DFT results

r²SCAN on HSE06 geometries run on w-AlN, Hf–Hf complex (HfAl–HfAl), charge 0, spin 1, about Cs symmetry, nucleus: Al with 4 N at 1.88 to 1.89 Å, 3.27 Å from the atom with the most spin, mean of 2 alike (remark: the ground state is unsure; the isotropic part lacks core polarization) finished: ²⁷Al Fermi contact coupling A_iso = 11.0 MHz, ²⁷Al anisotropic hyperfine constant b (A∥ = a + 2b) = 0.80 MHz
r²SCAN on HSE06 geometries run on corundum (Al2O3), La–Zn complex (LaAl–ZnAl), charge 0, spin 1/2, about C1 symmetry, nucleus: Al with 6 O at 1.85 to 1.96 Å, 1.9 Å from the atom with the most spin (remark: the isotropic part lacks core polarization) finished: ²⁷Al Fermi contact coupling A_iso = -11.9 MHz, ²⁷Al anisotropic hyperfine constant b (A∥ = a + 2b) = 1.67 MHz
HSE06 hybrid DFT run on hexagonal La2O3 (space group P-3m1), Al on La's site next to Y on La's site, charge -1, spin 1/2, about Cs symmetry, nucleus: Al with 4 O at 1.78 to 1.82 Å, 1 Y at 3.19 Å and 2 La at 3.24 Å, part of the defect, 3.19 Å from the atom with the most spin (remark: the isotropic part lacks core polarization) finished: ²⁷Al Fermi contact coupling A_iso = 16.9 MHz, ²⁷Al anisotropic hyperfine constant b (A∥ = a + 2b) = 0.44 MHz
PBEsol on HSE06 geometries run on alpha-quartz SiO2, Al–Zr complex (AlSi–ZrSi), charge 0, spin 1/2, about C1 symmetry, nucleus: Al with 4 O at 1.69 to 1.80 Å, part of the defect, 1.8 Å from the atom with the most spin (remark: HSE06, which gave the structure, may spread the hole too far; the isotropic part lacks core polarization) finished: ²⁷Al Fermi contact coupling A_iso = -24.9 MHz, ²⁷Al anisotropic hyperfine constant b (A∥ = a + 2b) = 0.56 MHz